Computed values

Formula; Symmetry; Case; Functional; m_e* [m_0]
ordered Al0.25In0.75P; No. 215; +2% axial strain in the [110] direction; GGA-PBEsol; 0.10
Cd2SnSiO6; R3; -; GGA-PBE; 0.20
Bi2Se3; -; two-dimensional structure; WC; 0.13
InAlGa2O6; R3; -; GGA-PBE; 0.23